DFT results

gas-phase ion-pair formation e⁻ + nHexNH2 → NH2CH2CH2CH2CH2⁺ (rearranged) + C2H5⁻ + e⁻, parent molecule: hexylamine | CCSD(T)//ωB97X-D3(BJ) (remark: not checked against measurements) | thermochemical reaction threshold ΔE(0 K) 9.15 eV
the gas-phase ion-pair formation e⁻ + MgCl(OMe) → MgCl⁻ + OCH3⁺ (rearranged) + e⁻ | PBE0-D3(BJ)//ωB97X-D3(BJ) (remark: not checked against measurements) | thermochemical reaction threshold ΔE(0 K) 9.59 eV